Crystal & Symmetry & Functional & Result \\
\hline
tetragonal ScAlN$_{2}$ & P$\bar{4}$m2, #115 & WC & volume 12.4 Å³/atom \\
rhombohedral Mg$_{3}$BeSTe$_{3}$ & R3m, #160 & B3LYP & lowest optical phonon at the zone centre (negative if imaginary) 71.46 cm⁻¹ \\